We ran r²SCAN on Sc4NiTe (Pnma) and found that its minimum Sc–Ni interatomic distance is 2.62 Å and its minimum Sc–Te interatomic distance is 2.98 Å. When orthorhombic P4Sc3Ti (Cmmm) is calculated with r²SCAN, the minimum Ti–P interatomic distance is 2.55 Å and the minimum Sc–P interatomic distance is 2.61 Å.